First-principles data

Experimentally, CeRu4Sb12 (Im-3) has an optical gap of 0.05 eV (charge hybridization gap, metallic conduction, low temperature, optical conductivity). At the DFT (r2SCAN) level, CeRu4Sb12 in Im-3 shows a calculated band gap including spin-orbit coupling of 0.00 eV.
According to r2SCAN + spin-orbit coupling, hexagonal manganese nickel gold nitride Mn$_{4}$NiAuN$_{2}$ in P-6m2 has a MAE density of 1.92 MJ/m³ and a magnetic anisotropy ΔE of 0.28 meV per magnetic atom.